Computed values

When the gas-phase ligand exchange Sc(acac)3 + AlH3 → ScH(acac)2 + AlH2(acac) (acac: acetylacetonate) is calculated with ωB97X-D3(BJ), the length of the reacting Sc–O bond in the first reactant is 2.09 Å, the Mayer bond order of the first reactant's reacting scandium–oxygen bond is 0.92, the Hirshfeld charge q_Sc in reactant 1 is 0.54 e, the length of the reacting Al–H bond in the second reactant is 1.59 Å, the MBO(Al–H) for the reacting bond in the second reactant is 0.95 and the Al Hirshfeld charge (reactant 2) is 0.49 e.